First-principles data

Compound; Space group; Case; Method; Remark; Result
tetragonal NbAs (niobium monoarsenide); I41md; isolated 1.77 nm thick (001) slab, non-symmetric slab, 12 layers of atoms, niobium-terminated upper face decorated with ordered nitrogen adatoms (8.3 nm⁻²), at 300 K, current parallel to the more resistive <100> axis in the film plane; RPBE on rescaled r2SCAN geometries; not checked against measurements; "width-normalized ballistic conductance at ΔE_F = -0.2 eV 8.93 G₀/nm; width-normalized ballistic conductance at ΔE_F = -0.1 eV 8.40 G₀/nm; width-normalized ballistic conductance at ΔE_F = +0.1 eV 4.92 G₀/nm; width-normalized ballistic conductance at ΔE_F = +0.2 eV 3.56 G₀/nm"
cubic AlMo3; Pm-3n; isolated 0.68 nm thick (100) slab, 5 atomic planes, top and bottom surfaces both Al/Mo-terminated, 300 K, in-plane transport along the more conductive <100> direction; PBEsol on rescaled r2SCAN geometries; "not checked against measurements; functionals differ widely on its moments"; "ballistic-limit G/W 7.38 G₀/nm; specific ballistic conductance G_b/A 0.846 ×10¹⁵ S/m²; ballistic conductance per area normalized to the bulk value 1.52; electrical conductivity normalized to the bulk value for the same constant relaxation time 1.62"